DFT results

r²SCAN+SOC run on Zn2RhTi3 [P4mm, No. 99], cadmium at the zinc position (next to 1 Rh, 9 Ti and 4 Zn), 1 of 8 replaced finished: electronic density of states near the Fermi level (within about 0.4 eV) = 0.688 states/eV per atom
AM05 run on HfCu2Si2 [I4/mmm], Zn substituting for Si, 1 in 10 finished: electronic density of states near the Fermi level (within about 0.4 eV) = 0.209 states/eV per atom